| formula | symmetry | method | volume per atom [Å^3/atom] |
|---|---|---|---|
| Ag2MgSnTe4 | I-4 | r2SCAN | 33.6 |